{"compound": "chalcopyrite BeGeN2", "method": "PBEsol", "remark": "without LO-TO splitting", "highest-frequency Γ mode without LO–TO splitting [cm^-1]": 761}
{"compound": "ZrSSe", "space_group": "P21/m", "system": "+1.5% biaxial strain in the (100) plane", "method": "PET-OMAD-S+D3(BJ) (machine-learned potential)", "elastic strain energy [meV atom⁻¹]": 4.055, "average in-plane normal stress (+ tensile, − compressive) [GPa]": 1.988}
{"compound": "tetragonal CuInSiTe4", "space_group": "I-4, #82", "method": "PBEsol", "enthalpy of formation [eV atom⁻¹]": -0.13}
{"compound": "rhombohedral LiCaRuGa3 intermetallic", "space_group": "R3m, #160", "method": "r2SCAN+SOC", "enthalpy of formation [eV atom⁻¹]": -0.40}
{"compound": "trigonal indium gallium antimonide In3GaSb2", "space_group": "P-3m1, #164", "method": "HSE06", "atomic volume [Å³ per atom]": 25.9}
{"compound": "KTlAg4Nb2S8", "space_group": "Pm", "method": "HSE06", "remark": "doubtful", "hole effective mass (harmonic mean over directions) [mₑ]": 1.461}
{"compound": "orthorhombic Ti2MoAu intermetallic", "space_group": "Ama2, #40", "method": "r2SCAN", "atomic volume [Å³ per atom]": 16.2}
{"compound": "tetragonal CaRu2SiP", "space_group": "I4mm, #107", "system": "at the lattice parameters of SrRu2SiP", "method": "PBEsol", "electronic density of states near the Fermi level (within about 0.2 eV) [states/eV per atom]": 0.507, "Drude plasma energy ħω_p averaged over directions [eV]": 4.057, "unscreened plasma energy in the basal plane [eV]": 3.868, "ω_p ∥ c [eV]": 4.410, "⟨ρλ⟩ (orientational average) [10⁻¹⁶ Ω m²]": 14.70, "ρλ figure of merit for basal-plane transport [10⁻¹⁶ Ω m²]": 16.05}
{"compound": "tetragonal CrMoPt8 intermetallic", "space_group": "P4/m, #83", "method": "r2SCAN", "magnetic moment [μ_B/atom]": 0.21}
{"compound": "YTiPt", "space_group": "P4/nmm", "system": "on the lattice of YScPt", "method": "r2SCAN", "mean distance to the closest neighbouring atom [angstrom]": 2.777, "average of the 4 shortest interatomic distances from the Ti site [angstrom]": 2.615}
{"compound": "rhombohedral GaAlB3N5", "space_group": "R3m, #160", "method": "PBEsol", "bulk elastic modulus [GPa]": 270}
{"compound": "tetragonal Sc2ZrTiCu8 intermetallic", "space_group": "I4/mmm, #139", "method": "PBEsol", "elastic constant C13 [GPa]": 100.8, "elastic constant C33 [GPa]": 207.3, "elastic constant C44 [GPa]": 61.73, "highest spin magnetic moment among all atomic sites [μ_B]": 0.363, "Poisson's ratio (Voigt–Reuss–Hill average)": 0.330, "v_L (polycrystal) [km/s]": 5.266}
{"compound": "CaMgS2", "space_group": "Cmcm", "method": "PBEsol", "calculated E_g^dir [eV]": 2.940}
{"compound": "WAg8", "space_group": "I4/mmm", "method": "HSE06", "calculated bandgap [eV]": 0.00}
{"compound": "monoclinic GaAlS2Se", "space_group": "Cm, #8", "system": "biaxially strained by -0.5% in the (100) plane", "method": "PET-OMAD-S (machine-learned potential)", "atomic volume [Å³ per atom]": 22.2}
{"compound": "orthorhombic rubidium silver fluoride Rb3AgF4", "space_group": "Immm, #71", "method": "PBEsol", "ε_s": 7.5}